Calculated properties

PET-OMAD-S (machine-learned potential) run on Ti3CN2 (P-3m1, trigonal) finished: bulk modulus = 264 GPa
PBE+D3(BJ) run on GeSi2O6 (C2), Bi substituting for Ge, 1 in 4 finished: net spin moment of the cell = 1 μB, largest spin moment on one atom = 0.266 μB
PBE run on hafnium tungsten nitride HfWN2 (P-6m2, hexagonal) finished: density of states within about 0.4 eV of the Fermi level = 0.189 states/eV per atom
r2SCAN run on zinc-blende GaP (1 1 0) (F-43m, cubic), 7.7 Å thick film (remark: doubtful: it includes the strain energy of another functional's geometry) finished: surface energy = 0.90 J/m² [expt.: surface energy 1.5 J/m² (single crystal, (110) face, indentation bend fracture)]
GFN1-xTB (tight binding) run on GeC7 (P-43m), neutral C vacancy (next to 4 C), 32-atom cell (remark: doubtful) finished: theoretical widest gap near the Fermi level = 3.047 eV
PBE run on intermetallic TaNbAl6 (Cmmm, orthorhombic), neutral Nb vacancy, 32-atom simulation cell, -0.75% equibiaxial strain parallel to (010), a {001} plane of the underlying tetragonal lattice finished: density of states within about 0.4 eV of the Fermi level = 0.249 states/eV per atom
HSE06@PBE run on Na5Cl3I2 (1 0 0) (C2/m, monoclinic), 6.1 Å thick film finished: electron affinity = 2.35 eV
PBE run on MgZn2O3 (Imm2) (remark: doubtful: it includes the strain energy of another functional's geometry) finished: formation energy = -1.80 eV per atom